First-principles data

SiC (space group P6_3mc), Cr substituting for Si at the 90° Si-core basal Shockley partial, 4H polytype, Burgers vector 1/3⟨1-100⟩, line along ⟨11-20⟩, glide plane (0001), core structure: glide set, with the single-period reconstruction, one defect per 12.3 Å of line
functional: dielectric-dependent r2SCAN hybrid on r2SCAN geometries
remark: the same calculation in r2SCAN missed its lab check in Si
dislocation binding energy of the defect with charge 0, positive if attractive: 1.04 eV

Si (space group Fd-3m), Tl dopant on the Si lattice site at the Shockley partial with 90° between its line and Burgers vector, Burgers vector 1/6⟨112⟩, line along ⟨110⟩, glide plane (111), core structure: glide set, with the single-period reconstruction, one defect per 15.4 Å of line
functional: HSE06 on r2SCAN geometries
remark: the same calculation in r2SCAN missed its lab check
defect–dislocation interaction energy, attraction counted as positive, Fermi energy 0.1 eV above the valence band edge: 0.96 eV
defect–dislocation interaction energy, attraction counted as positive, Fermi energy 0.98 eV above the valence band edge: 0.76 eV

InP (space group F-43m), Ni-on-In substitution at the P-core perfect 60° dislocation, Burgers vector 1/2⟨110⟩, line along ⟨110⟩, glide plane (111), core structure: glide set, with a 5/7 ring and a single period, one defect per 16.7 Å of line
functional: HSE06 on r2SCAN geometries
remark: the same calculation in r2SCAN missed its lab check in Si; includes the potential of a charged line, which depends on the cell
binding energy to the dislocation, positive if they attract, Fermi level 63% of the way up the gap, charge +1 at the core and -1 in the bulk: 0.94 eV
dislocation binding energy of the defect with charge -1, positive if attractive: 0.20 eV

GaAs (space group F-43m), V_As at the perfect screw dislocation core, Burgers vector 1/2⟨110⟩, line along ⟨110⟩, core structure: glide set, reconstructed with a double period, one defect per 16.0 Å of line
functional: HSE06 on r2SCAN geometries
remark: the same calculation in r2SCAN missed its lab check in Si
defect–dislocation interaction energy, attraction counted as positive, Fermi energy 0.17 eV above the valence band edge: 1.78 eV
defect–dislocation interaction energy, attraction counted as positive, Fermi energy 1.16 eV above the valence band edge: 2.32 eV